Calculations on Pb2Zn3S4Se in R3m with PET-MAD-S 1.6 (machine-learned potential) yield a lowest optical phonon frequency at Γ (imaginary shown as negative) of -31.53 cm-1.
Calculations on Pb$_{2}$Sn$_{4}$S$_{3}$Te$_{3}$ in P2/m with SevenNet-l3i5 (machine-learned potential) (remark: without LO-TO splitting) yield a maximum zone-center phonon frequency (no LO-TO splitting) of 220 cm-1.
With PBEsol, we obtain for CuCoLa$_{2}$O$_{6}$ in R$\bar{3}$ a V/N of 11.2 Å3/atom.
Calculations on AuAlTi2O6 in P4/mmm with PBEsol (remark: doubtful: the average over energy may be far from the value at the Fermi level itself, and can even change the other way) yield a DOS near E$_{F}$ (about ±0.2 eV) of 0.227 states/eV per atom.
Calculations on Al$_{4}$In$_{2}$As$_{3}$P$_{3}$ in P3m1 (+1.5% biaxial (0001) strain at constant perpendicular cell length) with HSE06 yield an effective mass of electrons of 0.35 m0.
Calculations on SnCo$_{2}$Ti in P4/mmm (biaxially strained by -1% in the (001) plane) with mBEEF yield a magnetic moment of 0.52 Bohr magnetons per atom. When unstrained SnCo2Ti (full Heusler, Fm-3m) is measured, the saturation moment per atom is 0.49 μB.
Calculations on Cu$_{2}$ZnSnS$_{4}$ (copper zinc tin sulphide) in Ama2 with HSE06 yield a computed E$_{g}$ (direct) of 1.014 eV.
With PBEsol, we obtain for Mg2In4AlZnSn4 in I222 (-1.5% biaxial strain in the (010) plane) (remark: doubtful) an energy difference ΔE with respect to the unstrained lattice of 3.173 meV atom⁻¹.
Calculations on Ag2SnCl6 in R-3 (-3% biaxial strain in the (0001) plane, other dimensions held) with rSCAN yield a computed E$_{g}$ (direct) of 2.276 eV.
With rSCAN, we obtain for VTiZrN$_{3}$ in P$\bar{3}$m1 (P$\bar{3}$m1-ordered, unlike-pair fraction 33%) a DOS near E$_{F}$ (about ±0.4 eV) of 0.539 states/eV per atom.
With LDA, we obtain for TiLa$_{3}$O$_{4}$Cl$_{5}$ in Pnma (biaxially strained by -1% in the (100) plane) a computed E$_{g}$ (direct) of 3.486 eV.
Calculations on InBiF$_{6}$ in R$\bar{3}$ with SCAN (remark: doubtful: it includes the strain energy of another functional's geometry) yield a heat of formation of -2.60 eV per atom.
Calculations on Al$_{3}$Ni$_{3}$RuTi in Amm2 with r2SCAN yield a cell length a of 4.152 Å, a cell length b of 8.418 Å, a lattice constant c of 5.750 Å, a volumetric mass density of 6.708 g/cm^3, an average distance from each atom to its closest neighbor of 2.514 Å and a minimum first-shell distance around Ti of 2.527 Å.
Calculations on PdCoFe$_{10}$ in C2/m (ε = +2% along [010], all other strain components zero) with HSE06 yield a computed VBM–CBM gap of 0.00 eV.
Calculations on Al4Nb3C6 in R-3m with r2SCAN yield a V/N of 11.3 Å3/atom.
Calculations on In$_{2}$Te in Cmcm (under 1 GPa) with LDA yield a DOS near E$_{F}$ (about ±0.2 eV) of 0.426 states/eV per atom.